{"formula": "α-SiO2 (quartz) (10-10) with 7.6 vicinal Si–OH per nm²", "case": "etch step (*O)2SiF2 + HF(g) + HF(g) → (*O)SiF3 + *OH + HF(g) (HF breaking the Si-O back bond, with a second HF as the proton's relay; once the site has reacted with 1 HF), 1.31 nm² slab model", "xc": "r2SCAN+rVV10", "ZPE(TS) − ZPE(adsorbed reactant) [eV]": -0.08, "zero-point vibrational energy (ZPVE) contribution to the transition state energy relative to isolated reactants [eV]": 0.08, "ZPE correction to the coadsorption energy of both molecules before reaction [eV]": 0.16, "zero-point vibrational energy (ZPVE) correction to the reaction energy, with reactants and products at infinite separation [eV]": 0.08}
{"formula": "Ge(111) whose outermost Ge atoms each hold one H", "case": "reaction Ge-H* + WF6 → Ge-WF5* + HF (ligand exchange on a hydrogen-ended surface), lateral cell area of 1.25 nm²", "xc": "r2SCAN+rVV10", "zero-point correction to Ea from the adsorbed state [eV]": -0.01, "zero-point vibrational energy (ZPVE) correction to the TS energy, relative to the separated reactants [eV]": -0.05, "zero-point energy correction to the adsorption energy before reaction [eV]": -0.03, "ZPE contribution to the overall reaction energy, with reactants and products both at infinite separation [eV]": 0.00}